Formula  Symmetry  System  Functional  Result
hexagonal caesium platinide  P6_3/mmc  CB electrons  r2SCAN + SOC  Seebeck coefficient at 600 K (doping 1e+18 per cm³) -734 μV/K; Seebeck coefficient at 600 K (doping 1e+19 per cm³) -536 μV/K; Seebeck coefficient at 600 K (doping 1e+20 per cm³) -338 μV/K; Seebeck coefficient at 600 K (doping 1e+21 per cm³) -144 μV/K
orthorhombic silicon(IV) oxide  Ibam  CB electrons  HSE06 + SOC  Seebeck coefficient at 600 K (doping 1e+18 per cm³) -495 μV/K; Seebeck coefficient at 600 K (doping 1e+19 per cm³) -300 μV/K; Seebeck coefficient at 600 K (doping 1e+20 per cm³) -125 μV/K